Calculated properties

| compound | space group | system | method | remark | result |
|---|---|---|---|---|---|
| gamma-TiAl | - | +4.5% [110]/[001] shear strain | EAM (force field) | - | E(ε) − E(0) 9.788 meV atom⁻¹; shear component of the stress tensor 4.165 GPa |
| hexagonal La$_{2}$O$_{3}$ | - | +1.8% [11$\bar{2}$0]/[1$\bar{1}$00] shear strain | WC | - | E(ε) − E(0) 0.788 meV atom⁻¹; shear component of the stress tensor 0.867 GPa |
| GaAl3N2P2 | P3m1 | -1.5% biaxial strain in the (11-20) plane | MACE-MPA-0 (machine-learned potential) | - | E(ε) − E(0) 4.036 meV atom⁻¹; mean in-plane stress σ$_{∥}$ (positive = tensile) -2.776 GPa |
| Fe$_{14}$CoCd | Cmmm | (001) in-plane biaxial strain of +1.2% | PET-OMat-S (machine-learned potential) | - | E(ε) − E(0) 2.954 meV atom⁻¹; mean in-plane stress σ$_{∥}$ (positive = tensile) 3.193 GPa |
| AuAl$_{8}$ | I4/mmm | (100) in-plane biaxial strain of -1.5% | EAM (force field) | - | E(ε) − E(0) 2.679 meV atom⁻¹; mean in-plane stress σ$_{∥}$ (positive = tensile) -1.725 GPa |
| ScBi$_{2}$SeS$_{3}$Cl | Cm | (001) in-plane biaxial strain of -0.75% | r²SCAN | doubtful: a label or description may not fit the structure that was computed | E(ε) − E(0) 1.246 meV atom⁻¹; mean in-plane stress σ$_{∥}$ (positive = tensile) -0.871 GPa |
| Ge4Sn4S2Te5Se | P2/m | +1.5% biaxial strain in the (001) plane | SOGGA | - | E(ε) − E(0) 2.717 meV atom⁻¹; mean in-plane stress σ$_{∥}$ (positive = tensile) 1.188 GPa |
| Ti$_{2}$V$_{4}$Pd$_{3}$ | Fmm2 | +1.5% [010]/[001] shear strain | SevenNet-l3i5 (machine-learned potential) | - | E(ε) − E(0) 0.604 meV atom⁻¹; shear component of the stress tensor 0.877 GPa |
| Mo$_{15}$Co | Pm$\bar{3}$m | uniaxially strained by +1.5% along [111], zero transverse strain | EAM (force field) | - | E(ε) − E(0) 4.070 meV atom⁻¹; uniaxial stress (+ tensile, − compressive) 5.512 GPa |
| HfTi2Te6 | P-31m | -2.4% biaxial strain in the (0001) plane | r²SCAN+D3(BJ) | doubtful | E(ε) − E(0) 10.68 meV atom⁻¹ |
| chalcopyrite ZnSiAs$_{2}$ | I$\bar{4}$2d | (110) in-plane biaxial strain of -1.2% | r²SCAN | - | E(ε) − E(0) 3.401 meV atom⁻¹; mean in-plane stress σ$_{∥}$ (positive = tensile) -2.071 GPa |
| Cs3RbSn4Bi4 | Cm | -4.5% uniaxial strain along [001] | PET-OMat-S (machine-learned potential) | - | E(ε) − E(0) 4.770 meV atom⁻¹; uniaxial stress (+ tensile, − compressive) -0.787 GPa |
| Ni$_{5}$Cu | P$\bar{6}$m2 | (0001) in-plane biaxial strain of -0.75% | MEAM (force field) | - | E(ε) − E(0) 1.623 meV atom⁻¹; mean in-plane stress σ$_{∥}$ (positive = tensile) -3.199 GPa |
| Cu2CdGeTe4 | I-42m | +2% uniaxial strain along [001] | r²SCAN | - | E(ε) − E(0) 1.292 meV atom⁻¹; uniaxial stress (+ tensile, − compressive) 0.766 GPa |
| Mg$_{2}$PbCl$_{6}$ | P$\bar{3}$1m | (0001) in-plane biaxial strain of +1.5% | PET-OMAD-S (machine-learned potential) | - | E(ε) − E(0) 2.020 meV atom⁻¹; mean in-plane stress σ$_{∥}$ (positive = tensile) 0.859 GPa |
| La$_{3}$Rh$_{4}$Ge$_{4}$ | Immm | (001) in-plane biaxial strain of -3% | PET-OMAD-S (machine-learned potential) | - | E(ε) − E(0) 15.47 meV atom⁻¹; mean in-plane stress σ$_{∥}$ (positive = tensile) -4.651 GPa |
| LuPdAl | Pnma | +3% uniaxial strain along [001], other dimensions held | PET-OMAD-S (machine-learned potential) | - | E(ε) − E(0) 7.849 meV atom⁻¹; uniaxial stress (+ tensile, − compressive) 4.279 GPa |
| Pt | R$\bar{3}$m | (0001) in-plane biaxial strain of +2% | HSE | doubtful | E(ε) − E(0) 14.54 meV atom⁻¹ |
| In4Ga2Te3Se3 | P3m1 | +1.2% biaxial strain in the (0001) plane | r²SCAN+D3(BJ) | - | E(ε) − E(0) 2.156 meV atom⁻¹; mean in-plane stress σ$_{∥}$ (positive = tensile) 0.947 GPa |
| ordered NbAs$_{0.5}$P$_{0.5}$ | Cm | uniaxially strained by +3% along [001], zero transverse strain | SevenNet-0 (machine-learned potential) | - | E(ε) − E(0) 11.17 meV atom⁻¹; uniaxial stress (+ tensile, − compressive) 6.802 GPa |
| SrCa$_{3}$Ru$_{2}$Ga$_{2}$ | Cm | +1.12% [010]/[100] shear strain | PET-OMAD-S (machine-learned potential) | - | E(ε) − E(0) 0.251 meV atom⁻¹; shear component of the stress tensor 0.215 GPa |
| open-framework Si (Si24) | - | uniaxial [001] strain of -0.8% | modified Tersoff (force field) | - | E(ε) − E(0) 0.505 meV atom⁻¹; uniaxial stress (+ tensile, − compressive) -0.897 GPa |
| CaSc2O4 | Pnma | +5.4% shear strain between [100] and [010] | rigid-ion Morse (force field) | - | E(ε) − E(0) 7.776 meV atom⁻¹; shear component of the stress tensor 3.874 GPa |
| SnGeSSe$_{3}$ | P2$_{1}$/m | (100) in-plane biaxial strain of +1.5% | r²SCAN+D3(BJ) | - | E(ε) − E(0) 4.813 meV atom⁻¹; mean in-plane stress σ$_{∥}$ (positive = tensile) 2.149 GPa |